{"formula": "ordered WSe0.25Te1.75", "sg": "Pm", "xc": "r2SCAN+rVV10", "remark": "doubtful", "harmonic mean of the directional hole effective masses [m_0]": 1.251}